Computed values

| crystal | system | functional | remark | initial-state Si 2p binding-energy shift caused by the defect (one atom 3.5 Å from the defect's centre) [eV] | initial-state Si 2p binding-energy shift caused by the defect (one atom 3.6 Å from the defect's centre) [eV] | initial-state Si 2p binding-energy shift caused by the defect (one atom 3.7 Å from the defect's centre) [eV] | initial-state Si 2p binding-energy shift caused by the defect (one atom 3.8 Å from the defect's centre) [eV] | initial-state Si 2p binding-energy shift caused by the defect (mean over 3 atoms 3.9 Å from the defect's centre) [eV] | initial-state O 1s binding-energy shift caused by the defect (one atom 4.0 Å from the defect's centre) [eV] |
|---|---|---|---|---|---|---|---|---|---|
| SiO2/Si(001) under 1.5% biaxial compressive strain | Si dangling bond (backed by three Si, a model of the Pb1 centre) (charge 0; spin moment 1 μB; 1.0 Å into the Si from the interface; nearest its centre are Si at 0.0 Å, Si at 2.3 Å and Si at 2.3 Å) in a stack | PBEsol on HSE06 geometries | atoms' shifts narrowly missed their lab check; one small model of the interface | 0.05 | 0.03 | -0.01 | 0.02 | -0.02 | -0.01 |